Computed values

r²SCAN gives Co2Pd (space group Fd-3m, no. 227) a μ_0M of 1.31 T and a spin polarisation at the Fermi level of -64 %.
r²SCAN predicts that Ra2NpO2(PO4)2 (space group C2/m) has a μ_0M of 0.047 T.
r2SCAN+U predicts that PbCdMnF6 (space group P-31c, no. 163) has a μ_0M of 0.40 T.
r²SCAN predicts that MgMnPd6 (space group I4mm, no. 107) has a μ_0M of 0.51 T and a spin polarisation at the Fermi level of -39 %.
r2SCAN+rVV10 predicts that C7H7CuNO6 (space group C2/c, no. 15) has a μ_0M of 0.059 T.
r²SCAN predicts that B2 TiCo (space group Pm-3m, no. 221) has a μ_0M of 0.39 T and a spin polarisation at the Fermi level of 66 %.
r²SCAN predicts that Mg7Zr2 (space group P-31m) has a μ_0M of 0.14 T and a spin polarisation at the Fermi level of 9 %.
r²SCAN gives La5Ir2 (space group C2/c, no. 15) a μ_0M of 0.020 T and a spin polarisation at the Fermi level of 6 %.
r²SCAN gives Ti3Fe4Zn (space group P4/mmm, no. 123) a μ_0M of 0.51 T and a spin polarisation at the Fermi level of -4 %.
r²SCAN gives Sr7Ni (space group C2/c) a μ_0M of 0.014 T and a spin polarisation at the Fermi level of -6 %.
r²SCAN predicts that Fr2EuP2O7 (space group C2/c, no. 15) has a μ_0M of 0.38 T.
r²SCAN predicts that SrCa3Pd (space group Pm-3m, no. 221) has a μ_0M of 0.022 T and a spin polarisation at the Fermi level of -36 %.
r²SCAN gives RbCa(CO3)2 (space group C2/c) a μ_0M of 0.081 T and a spin polarisation at the Fermi level of -100 %.
r²SCAN predicts that Y7Ni3 (space group P63mc) has a μ_0M of 0.11 T and a spin polarisation at the Fermi level of 28 %.
r2SCAN+U+rVV10 predicts that Tl3Cr2Cl7 (space group I4/mmm, no. 139) has a μ_0M of 0.30 T and a spin polarisation at the Fermi level of 100 %.
r2SCAN+rVV10 gives C20H16Br2CuN8S2 (space group P-1, no. 2) a μ_0M of 0.021 T.
r²SCAN predicts that ScNi4Pd (space group F-43m, no. 216) has a μ_0M of 0.28 T and a spin polarisation at the Fermi level of -53 %.
r²SCAN predicts that Gd4Ni13C4 (space group Cmmm, no. 65) has a μ_0M of 1.18 T and a spin polarisation at the Fermi level of 11 %.
r²SCAN predicts that Ce4TiO4Te4 (space group C2/m, no. 12) has a μ_0M of 0.15 T and a spin polarisation at the Fermi level of 100 %.
r2SCAN+U+rVV10 predicts that AgPbMn2Cl8 (space group P-1) has a μ_0M of 0.36 T and a spin polarisation at the Fermi level of 100 %.
r²SCAN gives NiPd5 (space group R32, no. 155) a μ_0M of 0.37 T and a spin polarisation at the Fermi level of -74 %.
r2SCAN+U predicts that Rb2MoF7 (space group Pmn21, no. 31) has a μ_0M of 0.064 T.
r²SCAN predicts that Fe2Co (space group P-3m1, no. 164) has a μ_0M of 2.48 T and a spin polarisation at the Fermi level of -26 %. Experiment gives Fe2Co (phase not stated) a saturation magnetisation of 2.43 T (298 K, saturation induction, approximate composition).
r2SCAN+U predicts that Cr3Sb(PO4)6 (space group P1, no. 1) has a μ_0M of 0.14 T.